DFT results

Formula; Space group; System; Method; Theoretical smallest direct gap [eV]
wurtzite-derived Mg2SbN3; Cmc21, orthorhombic; (110) surface, d_slab = 15.4 Å; HSE06; 2.437
Fr2NaInF6; Fm-3m; -; HSE06; 7.266